Computed values

[HSE06] UYBa2S6 (P21/c): theoretical bandgap = 2.61 eV
[HSE06] BiSbI6 (C2): theoretical bandgap = 2.62 eV